{"compound": "(102) twinning interface in monoclinic HfO2", "method": "r2SCAN", "shortest Hf-Hf distance [Å]": 3.15, "shortest Hf–O separation [Å]": 2.02, "shortest O-O distance [Å]": 2.52}
{"compound": "the reaction MoF6* → MoF5* + F* on Mo(321) precovered with 10.8 H per nm²", "system": "1.11 nm² cell", "method": "harmonic transition-state theory on optB88-vdW//rev-vdW-DF2", "remark": "the same calculation in rev-vdW-DF2 missed its lab check on clean surfaces' barriers; an adsorbed state may be short-lived; a ligand has nearly left the adsorbed molecule; may be too fast, as any rise to the separated fragments isn't counted; further bonds break past the saddle", "log₁₀ of the forward rate constant kf (s⁻¹) at 200 °C": 12.4, "log₁₀ of the forward rate constant kf (s⁻¹) at 300 °C": 12.4, "log₁₀ of the forward rate constant kf (s⁻¹) at 400 °C": 12.5}
{"compound": "gas-phase ion-pair formation e⁻ + SiMe3(NHMe) → SiMe3⁻ + NHMe⁺ (rearranged) + e⁻", "method": "B2GP-PLYP-D3(BJ)//ωB97X-D3(BJ)", "remark": "not checked against measurements", "minimum energy thermochemically required for the reaction at 0 K [eV]": 9.49}
{"compound": "amorphous SiO2 with a free OH density of 1.4 nm⁻²", "system": "etch step (*O)3Si(OH) + HF(g) → (*O)2SiF(OH) + *OH (HF breaking the Si-O back bond), at the Si atom initially coordinated to four O atoms at 1.62, 1.64, 1.64 and 1.66 Å, breaking the 1.64 Å bond, 1.45 nm² supercell", "method": "transition-state theory on RPBE//r2SCAN+rVV10", "remark": "r2SCAN+rVV10 missed its lab check on barriers; one patch of a glass that a learned potential made; one site of one small amorphous model; the surface is metastable, as it has a lower form", "log₁₀[r(1 Torr, 25 °C)/s⁻¹] for reaction from the gas phase (r per free site)": -16.3, "log₁₀[r(1 Torr, 250 °C)/s⁻¹] for reaction from the gas phase (r per free site)": -8.5, "log₁₀[r(1 Torr, 600 °C)/s⁻¹] for reaction from the gas phase (r per free site)": -4.3}
{"compound": "NbN", "space_group": "P-6m2, hexagonal", "system": "solute Cu atoms, chemical-potential range limited by precipitation of the pure elements or by vacancies forming spontaneously, without other compounds as competing phases", "method": "RPBE on r2SCAN geometries", "remark": "the same calculation in r2SCAN missed its lab check", "equilibrium activation energy Q for diffusion via Nb vacancies in the Nb-rich limit, measured from its lowest-energy site [eV]": 4.83, "Q (V_N mechanism, equilibrium, Nb-rich, from the most stable site) [eV]": 5.44, "Q (V_Nb mechanism, equilibrium, N-rich, from the most stable site) [eV]": 2.92, "equilibrium activation energy Q for diffusion via N vacancies in the N-rich limit, measured from its lowest-energy site [eV]": 11.17}
{"compound": "In_6 cluster on hydroxylated α-Al2O3(0001) with 15.3 bridging OH groups per nm²", "system": "unreacted with the surface", "method": "r2SCAN+rVV10", "remark": "this method missed its lab check; the flat form isn't level", "energy of the heaped or upright form less the flat-lying form [eV]": -0.05}
{"compound": "single interstitial Cu atom in a-SrTiO3", "system": "q = +2, ensemble mean over amorphous models, lowest-energy site in each", "method": "r2SCAN", "remark": "a learned potential made the glass", "Bader charge of Cu [e]": 1.13, "spin moment of the whole cell (N↑ − N↓) [μB]": 1}
{"compound": "Si", "system": "Al_i defect, N↑ − N↓ equivalent to 1 μB at q = +2 and 0 μB at q = +1", "method": "DD-r2SCAN", "remark": "such values missed their lab check", "vertical emission energy for radiative electron capture at charge state +2 [eV]": 0.93, "optical ionization energy (vertical) for electron detrapping from charge +1 [eV]": 0.95, "vertical emission energy for radiative capture of a hole by the defect in charge state +1 [eV]": 0.19, "vertical absorption energy for exciting a valence band electron to the defect at charge +2 [eV]": 0.21}
{"compound": "amorphous InGaZnO4 (cooled at 3 K/ps)", "system": "O atom (neighbours Ga at 1.88 Å (which has 4 O), Ga at 1.94 Å (4 O), Zn at 2.18 Å (4 O), In at 2.31 Å (5 O); 2.68 Å from the defect) at an O vacancy (charge +2; the missing O was bonded to 1 In, 2 Ga and 1 Zn; nearest metals In at 2.2 Å, Zn at 2.4 Å, Ga at 2.5 Å, Ga at 2.8 Å and In at 3.1 Å)", "method": "LAK ΔSCF on r2SCAN geometries", "remark": "not checked against measurements; a learned potential made the glass; without the cell's charged background, about 0.2 eV higher per unit of positive charge", "O 1s core-level shift (CLS) from the mean O binding energy in the pristine film [eV]": 0.53}
{"compound": "gaseous BH(NMe2)", "system": "name: (dimethylamido)hydridoboron", "method": "ωB97X-D3(BJ)", "Hirshfeld charge on B [e]": 0.04, "Hirshfeld charge of the monatomic H ligand on the B center [e]": -0.06, "Hirshfeld charge on the NMe2 ligand [e]": 0.02, "Hirshfeld spin density on B": 0.80, "Hirshfeld atomic spin population of the lone hydrogen atom on the central boron": 0.07, "Hirshfeld spin population on the dimethylamido ligand": 0.13}
{"compound": "reaction TiF* + H* → Ti* + HF* on Si-terminated C49-TiSi2(021) (axes a < c < b)", "method": "rev-vdW-DF2", "remark": "this method missed its lab check; only an estimate, as no saddle converged", "activation barrier with respect to the separately adsorbed reactants [eV]": 2.85}
{"compound": "reactant complex of the gas-phase protolysis Ir(MeCp)(cod) + CH3OH → Ir(CH3O)(cod) + MeCpH", "system": "singlet; MeCpH: 1-methylcyclopentadiene, cod: 1,5-cyclooctadiene", "method": "ωB97X-D3(BJ)", "Ir-C bond length (bond that breaks during the reaction) [Å]": 2.20, "MBO of the Ir–C bond that breaks in the reaction": 1.97, "H-O bond length (bond that breaks during the reaction) [Å]": 0.97, "MBO of the H–O bond that breaks in the reaction": 0.89, "r_Ir–O (bond formed during the reaction) [Å]": 3.61, "iridium-oxygen bond order from Mayer analysis for the bond that the reaction forms": 0.03}
{"compound": "adsorbed MoO2Cl on β-phase Mo2N(001) with a mixed Mo–N termination", "method": "detailed balance with unit sticking on RPBE//rev-vdW-DF2", "remark": "the same calculation in rev-vdW-DF2 missed its lab check on binding energies", "log10 of the desorption rate constant in s⁻¹ at 200 °C": -21.0, "log10 of the desorption rate constant in s⁻¹ at 300 °C": -14.0, "log10 of the desorption rate constant in s⁻¹ at 400 °C": -9.2}
{"compound": "I atom transfer from adsorbed SiClI to the Si-terminated NbSi2(10-12) surface, leaving SiCl*", "method": "harmonic transition-state theory on r2SCAN+rVV10//rev-vdW-DF2", "remark": "the same calculation in rev-vdW-DF2 missed its lab check on barriers; the saddle has no imaginary mode on a rigid slab; the surface itself rearranges", "log₁₀ of the forward rate constant kf (s⁻¹) at 200 °C": 13.0, "log₁₀ of the forward rate constant kf (s⁻¹) at 300 °C": 13.1, "log₁₀ of the forward rate constant kf (s⁻¹) at 400 °C": 13.1, "log10 of the site-normalized backward rate constant in s⁻¹ at unit coverages, 300 °C": 3.8}
{"compound": "amorphous In-Ga oxide (In:Ga = 1:1)", "system": "Ga atom (bonded to 4 O; 3.46 Å from the defect) at an O vacancy (charge +2; the missing O was bonded to 2 In and 1 Ga; nearest metals In at 2.2 Å, In at 2.2 Å, Ga at 2.3 Å, Ga at 3.5 Å and Ga at 3.5 Å)", "method": "r2SCAN", "remark": "not checked against measurements; a learned potential made the glass; without the cell's charged background, about 0.2 eV higher per unit of positive charge; with the core hole its sign may differ", "Ga 1s XPS binding energy shift (initial-state approximation) referenced to the mean of all Ga sites in the defect-free film [eV]": 0.25, "Ga 1s binding energy shift in the initial-state approximation, relative to the same atom without the defect [eV]": 0.08}
{"compound": "Ru(hcp)/Mo(bcc) interface in the (0001)/(110) orientation", "system": "min. energy of 3 small samples, bottom → top, 15:14 in-plane cells, strain ε_max = 1.4%, twist θ = 11° between close-packed rows, ~50 at.% randomly swapped between the two interface planes", "method": "r2SCAN", "remark": "the mixing is imposed, and needn't be stable", "Bader charge per area on the lower Ru (positive = electron loss) [e/nm²]": -9.1, "areal Bader charge density of the top Mo [e/nm²]": 9.1}
{"compound": "Ni(CO)4 adsorbed on Al/Ni-terminated NiAl(110) precovered with 4.3 C2H5 per nm²", "system": "0.94 nm² cell", "method": "rev-vdW-DF2", "net charge of the adsorbed species by Bader analysis [e]": -0.03, "change in work function due to adsorption [eV]": -0.32, "harmonic ν_max of the adsorbate [cm⁻¹]": 2098}
{"compound": "aqueous cleavage of the Si-O bond of Si(OSiH3)2(SiH3)-OSiH3 (a cluster model of silicon's native oxide) by water", "system": "extra explicit H2O: 3, medium: pure water, mechanism: associative", "method": "ωB97M-V/SMD//B3LYP-D4", "remark": "this method missed its lab check", "ΔG(separated reactants → reactant complex) at 25 °C [kJ mol⁻¹]": 28.6, "Gibbs free energy of the first transition state (Si-O bond formation and 2 H transfers) relative to the separated reactants at 25 °C [kJ mol⁻¹]": 96.6, "ΔGIM relative to the sum of the isolated reactants (adduct intermediate, T = 25 °C) [kJ mol⁻¹]": 80.8, "ΔGPC relative to isolated reactants (T = 25 °C) [kJ mol⁻¹]": 34.2}
{"compound": "beta-Si3N4", "system": "Au_i defect, roughly C_3h geometry, net charge 0, spin-1/2 state", "method": "r2SCAN on HSE06 geometries", "total spin population on the Au atoms [electrons]": 0.43, "total spin population on the N atoms [electrons]": 0.51, "total spin population on the Si atoms [electrons]": 0.06}
{"compound": "the gas-phase dissociative ionization e⁻ + Mo(PhEt)(CO)2 → Mo(PhEt)(CO)⁺ + CO + 2 e⁻", "system": "PhEt: ethylbenzene", "method": "B2GP-PLYP-D3(BJ)//ωB97X-D3(BJ)", "remark": "not checked against measurements", "minimum energy thermochemically required for the reaction at 0 K [eV]": 8.62}
{"compound": "isolated neutral Se–Ir atom pair", "system": "lowest electronic state found, relative to the separated-atom limit", "method": "scalar-relativistic MP2", "remark": "not checked against measurements", "interaction energy at a separation of 0.5 Å [eV]": 3097.8, "interaction energy at a separation of 0.6 Å [eV]": 1617.2, "interaction energy at a separation of 0.7 Å [eV]": 906.2, "interaction energy at a separation of 0.8 Å [eV]": 539.8, "interaction energy at a separation of 0.9 Å [eV]": 332.4, "interaction energy at a separation of 1 Å [eV]": 206.7}
{"compound": "elementary step N2O* + * → NO* + N* on Ru(0001)", "method": "r2SCAN+rVV10//rev-vdW-DF2", "remark": "the same calculation in rev-vdW-DF2 missed its lab check", "Ea from the adsorbed reactant [eV]": 0.10, "TS energy vs. gas-phase reactant [eV]": -1.37}
{"compound": "otherwise hydrogen-terminated diamond(111)", "system": "reaction C2H2(g) → C2H2* (addition to dangling bonds; one C atom bonds to each site) at two neighbouring top atoms (bare C and bare C), 0.88 nm² supercell", "method": "HSE06-D3(BJ)//r2SCAN+rVV10", "remark": "r2SCAN+rVV10 missed its lab check on barriers; a spin crossing wasn't calculated; its electronic state is in doubt", "activation barrier relative to the adsorbed state [eV]": 0.08, "reverse barrier height Eb,rev [eV]": 4.55, "ΔE‡_overall, largest rise from any state to a subsequent one [eV]": 0.08}
{"compound": "an isolated pair of neutral C and Co atoms", "system": "lowest electronic state found, relative to the separate atoms", "method": "scalar-relativistic PBE0", "remark": "not checked against measurements", "interaction energy at a separation of 1.4 Å [eV]": -2.594}
{"compound": "gas-phase dissociation Hf(MeCp)2Me(OMe) → Hf(MeCp)2(OMe) + CH3", "method": "B2GP-PLYP-D3(BJ)//ωB97X-D3(BJ)", "remark": "not checked against measurements", "bond strength (BDE, 0 K) [eV]": 2.81}
{"compound": "thermal ALD of Ir on Ir(111) from Ir(C2H4)2(acac), then (CH3)2NNH2", "system": "doses: 10 Pa for 2 s then 100 Pa for 10 s, with 5 s purges, acac: acetylacetonate", "method": "a mean-field microkinetic model on r2SCAN+rVV10//rev-vdW-DF2 (worse than guessing on published processes)", "remark": "this model missed its lab check; the model has no sink for the precursor's carbon, so any that stays limits growth; no growth of Ir, with solid C favoured; that may be false, as this functional puts deposition too far uphill; not yet steady", "net per-cycle Ir growth at 100 °C [atoms/nm²]": 0.00}
{"compound": "an N dangling bond (backed by two Si) with added F near the interface of nitrided SiO2 on Si(001)", "system": "2.0 Å into the amorphous SiO2 from interface 2", "method": "HSE06", "remark": "one site in one model", "total spin magnetic moment (q = 0) [μB]": 0.00, "shortest bond distance from the F atom, to a neighbouring N, charge state 0 [Å]": 1.402, "intrinsic atomic orbital charge, F atom, q = 0 [e]": -0.22}
{"compound": "interstitial Zr inside the layer in free-standing monolayer 1T-ZrSe2", "method": "r2SCAN+rVV10 with spin–orbit coupling", "remark": "a shallow level, mostly set by the cell's size; depends on the cell's size; such values missed their lab check", "charge-state transition level (+2/+1) referenced to the VBM [eV]": 0.30, "charge-state transition level (+2/+1) under the CBM [eV]": 0.39, "absolute (+2/+1) transition level (vacuum level = 0) [eV]": -5.53}
{"compound": "MgO(100)-supported In_3 cluster (bare support)", "system": "best structure from the search, no reaction with the substrate", "method": "rev-vdW-DF2", "remark": "the same calculation in r2SCAN+rVV10 missed its lab check", "per-atom dissociation energy of the supported cluster into isolated adatoms [eV]": 0.75, "E_(N−1) + E1 − EN (adsorbed clusters and isolated adatom) [eV]": 1.07, "mean adsorption energy per atom relative to free atoms (positive = exothermic) [eV]": 1.46}
{"compound": "GaN", "system": "O_i defect, charge -1, spin 1/2, about Cs symmetry, nucleus: N with 4 Ga at 1.91 to 2.00 Å, 2.55 Å from the atom with the most spin", "method": "HSE06", "remark": "this charge is never the stable one", "¹⁴N isotropic hyperfine coupling constant [MHz]": 26.4, "nitrogen-14 anisotropic hyperfine parameter (A∥ − a)/2 [MHz]": 4.73, "¹⁴N nuclear quadrupole coupling constant [MHz]": -0.56, "EFG asymmetry (Vxx − Vyy)/Vzz": 0.40, "integrated spin magnetization in the atom's Voronoi volume [electrons]": 0.090, "spin-up minus spin-down s occupation in the atom's PAW sphere [electrons]": 0.010}
{"compound": "bare Ge(100), with buckled dimers (p(2×2))", "system": "reaction MoO2Cl* → MoO2* + Cl* (further dissociation; following MoO2Cl2 → MoO2Cl* + Cl*; the grafted Mo is bonded to three Ge of the surface), 1.28 nm² supercell", "method": "HSE06-D3(BJ)//r2SCAN+rVV10", "remark": "not checked against measurements", "energy of the products relative to the reactants [eV]": 0.33}
{"compound": "NH* + * → H* + N* on Al-terminated θ-CuAl2(001), with * a surface site", "method": "rev-vdW-DF2", "remark": "not checked against measurements", "reaction energy with each species adsorbed separately [eV]": 0.58}